Formula, Symmetry, Case, Theory, Lowest optical phonon frequency at Γ (imaginary shown as negative) [cm^-1]
PtS (platinum(II) sulfide), P4_2/m, -3% uniaxial strain along [110], DFT (r2SCAN), 79.91